tetragonal AlZrSc (P4/nmm, #129) was studied in DFT (r2SCAN), where its hydrostatic bulk modulus equals 84.4 GPa.